When ZnFeCrO4 spinel (space group #74) (at 600 K) is calculated with r²SCAN+U, the lattice thermal conductivity within one 100 nm grain (a) is 6.3 W/(m K), the lattice thermal conductivity within one 100 nm grain (b) is 7.2 W/(m K) and the lattice thermal conductivity within one 100 nm grain (c) is 5.8 W/(m K).